Calculated properties

Crystal	Symmetry	Case	Theory	Remark	Result
Ba4(CN2)N2	Pnma	interstitial Fe	r2SCAN	may include the filling of a band	Eb of one added Fe atom -1.77 eV
Ta2NbN	P4/nmm	-	r2SCAN	-	modulus of rigidity 95 GPa; E 253 GPa
Li2CaGeO4	I-42m	-	r2SCAN	-	energy of the self-trapped hole level above the valence band maximum 2.09 eV; hole self-trapping energy 0.672 eV
BaCaSn	Pnma	-	evGW0 from r2SCAN	-	lowest direct quasiparticle bandgap at the evGW₀ level 0.86 eV
(001) Tb2Ir2Hg surface	C2/c	-	PBEsol	-	workfunction 3.4 eV
LiGdTe2	R-3m	-	r2SCAN+rVV10	-	maximum atomic magnetic moment μ_max 7.03 Bohr magnetons; volume magnetization μ0M 0.00 T; energetic preference for ferromagnetism over the lowest-lying alternative ordering -1 meV per magnetic atom
CdIn2GeN4	Pmn2_1	-	r2SCAN	-	total magnetic moment per atom 0.0 μB/atom
(510) Nb3Mo7 surface	C2/m	-	r2SCAN+rVV10	-	surface energy σ 3.2 J m⁻²
(110) Rh3B surface	Pnma	-	r2SCAN	-	surface energy σ 2.3 J m⁻²
ZrFeIr	Imma	-	r2SCAN	-	maximum atomic magnetic moment μ_max 2.79 Bohr magnetons; volume magnetization μ0M 0.00 T; magnitude of the spin polarisation of the Fermi-level density of states 0.00 %; energetic preference for ferromagnetism over the lowest-lying alternative ordering -10 meV per magnetic atom
Y2O2(O2)	C2/m	-	HSE06	-	electronic dielectric constant 3.63; minimum optical phonon frequency at q = 0 141 1/cm; max. Gamma-point phonon frequency (incl. LO/TO splitting) 989 1/cm
Fe3Co4Ge2	P-3m1	-	r2SCAN	-	mass density 8.77 g/cm³; energy above the convex hull of competing phases 5 meV/atom; cohesive energy 4.71 eV per atom; DOS(EF) 0.22 per eV per atom
ZrTa2N	Cmmm	-	r2SCAN	-	heat of formation -0.8 eV per atom
Sc2RhIn	P4/mmm	(110) surface	r2SCAN	-	surface energy σ 1.2 J m⁻²
BiTaO4	Pnna	interstitial Na	the study of a defect (r2SCAN, against HSE06's band edges, with one trapped carrier's self-interaction removed)	-	defect formation energy at mid-gap under the most favorable growth conditions 1.67 eV; ΔEf of the interstitial (EF at mid-gap, μ of the pure element) -0.45 eV
Zr2GaC	P63/mmc	interstitial Co	r2SCAN	with the framework broken	Eb of one added Co atom 0.01 eV